DFT results

According to a search for surface states (r2SCAN), ZrOSe (P213) (face: (1 1 1), atoms: as cut) has a theoretical part of the energy gap Eg taken up by surface states of 0.29 eV, a theoretical band gap narrowing due to occupied surface states of 0.02 eV and a theoretical extension of empty surface states into the gap from the conduction band edge of 0.27 eV.
At the RPBE level, the (111) L12 TiZn3 surface (#221) shows a RPBE ΔE_ads(*H) of -0.22 eV, a DFT-RPBE OH adsorption energy of -1.21 eV and a RPBE ΔΔE_ads (H − OH) of 0.98 eV.